Computed values

1. an O vacancy with added H near the interface of amorphous Al2O3 on amorphous InGa3Zn2O8, 0.8 Å into the amorphous InGa3Zn2O8 from interface 2: TASK (remark: one site in one model; shallow levels aren't counted; the passivant doesn't stay bonded at the defect; includes a wider rearrangement of the stack) q(E_F = E_VBM), a-InGa3Zn2O8 3 e, defect charge state with the Fermi level at the conduction band edge of amorphous InGa3Zn2O8 1 e